1. zinc-blende GaAs, Zn_{Ga}–As_{Ga} complex, charge -1, atom: As with 4 As at 2.53 to 2.61 Å, part of the defect: HSE06 ΔSCF on r²SCAN geometries (remark: such values missed their lab check; one k-point can split like atoms by about 0.3 eV) As 3d XPS chemical shift relative to the defect-free host 0.56 eV
2. zinc-blende AlAs (F-43m), Si_{Al}–Be_{Al} complex, charge 0, atom: As with 1 Be at 2.35 Å, 1 Si at 2.38 Å and 2 Al at 2.49 Å, 2.4 Å from the defect: HSE06 ΔSCF on r²SCAN geometries (remark: such values missed their lab check; one k-point can split like atoms by about 0.3 eV) As 3d XPS chemical shift relative to the defect-free host 0.24 eV